* RuGa$_2$ [Fddd, no. 70], biaxial ε$_∥$ = +2%, (100) plane: DFT-PBEsol minimum optical phonon frequency ω$_{min}$ at the Γ point (imaginary modes negative) 85.00 1/cm
* Rb$_2$LiGaF$_6$ [Fm$\bar{3}$m, no. 225]: DFT-HSE06 calculated E$_g$ (direct) 8.851 eV